| Formula | Space group | Case | Method | Remark | Result |
|---|---|---|---|---|---|
| PbHfO3 | I4/m | - | mBJ | - | orientationally averaged effective hole mass (harmonic average) 1.341 m₀ |
| Sn3Ge5 | P3m1 | +2.25% uniaxial strain along [11-20] | DFT (PBEsol) | - | mean transverse normal strain -0.651 % |
| RhCuAl4 | P4/mmm | at 6 GPa | DFT-LDA | - | D(E) averaged from about 0.2 eV below to about 0.2 eV above EF 0.446 states/eV per atom |
| NiCu7 | Cmmm | - | DFT-LDA | - | formation energy per atom 0.0 eV per atom |
| CuZnAs | F-43m | - | SevenNet-l3i5 (machine-learned potential) | - | wavenumber of the lowest-lying optical phonon at the Brillouin zone centre (negative if imaginary) 76.30 1/cm |
| NaCa4AsO3 | P-6m2 | - | RPBE | - | theoretical electronic band gap 1.0 eV |
| Fe2PBr | P3m1 | - | DFT-LDA | not the ground state | D(E) averaged from about 0.2 eV below to about 0.2 eV above EF 1.097 states/eV per atom; average Fermi velocity 0.861 10⁵ m/s; maximum site-projected spin moment 2.060 μ_B |
| GeBi2Ga2Te7 | P3m1 | pressurized to 6 GPa | revTPSS | doubtful: the average over energy may be far from the value at the Fermi level itself, and can even change the other way | D(E) averaged from about 0.4 eV below to about 0.4 eV above EF 0.327 states/eV per atom |